First-principles data

1. trigonal In4NP2Sb in P3m1, P3m1 configuration, 20% heteroatomic pairs: DFT (LDA) (remark: doubtful: it includes the strain energy of another functional's geometry) energy per atom referenced to the P3m1-ordered phase with 40% unlike pairs -0.439 meV/atom